## one Mn atom adsorbed on 6% biaxially tensile-strained free-standing monolayer h-BN with a single B vacancy
r2SCAN+rVV10 results
remark: this method missed its lab check
lowest-energy-site energy with respect to an adatom on the pristine monolayer: -8.43 eV
energy change from an adatom on the pristine sheet to the transition state for crossing the sheet: -8.42 eV